formula; space group; theory; result
orthorhombic YNi₅Sn₂; Immm, #71; r2SCAN; "yttrium 4d density of states at the Fermi energy per eV per yttrium atom 0.48; nickel 3d density of states at the Fermi energy per eV per nickel atom 0.88; tin 5s density of states at the Fermi energy per eV per tin atom 0.053; tin 5p density of states at the Fermi energy per eV per tin atom 0.44"
K2YPaSe4; P2/m; r2SCAN+rVV10; "yttrium 4d density of states at the Fermi energy per eV per yttrium atom 0.31; protactinium 6d density of states at the Fermi energy per eV per protactinium atom 0.62; protactinium 5f density of states at the Fermi energy per eV per protactinium atom 1.90; selenium 4p density of states at the Fermi energy per eV per selenium atom 0.033"
tetragonal La₂Au₄Zn₃In; P4̄m2, #115; r2SCAN; "lanthanum 5d density of states at the Fermi energy per eV per lanthanum atom 1.43; lanthanum 4f density of states at the Fermi energy per eV per lanthanum atom 0.14; gold 5d density of states at the Fermi energy per eV per gold atom 0.081; zinc 3d density of states at the Fermi energy per eV per zinc atom 0.011; indium 5s density of states at the Fermi energy per eV per indium atom 0.035; indium 5p density of states at the Fermi energy per eV per indium atom 0.83"
tetragonal LaCrGa₅; P4/mmm, #123; r2SCAN; "lanthanum 5d density of states at the Fermi energy per eV per lanthanum atom 0.26; lanthanum 4f density of states at the Fermi energy per eV per lanthanum atom 0.10; chromium 3d density of states at the Fermi energy per eV per chromium atom 0.48; gallium 4s density of states at the Fermi energy per eV per gallium atom 0.045; gallium 4p density of states at the Fermi energy per eV per gallium atom 0.23"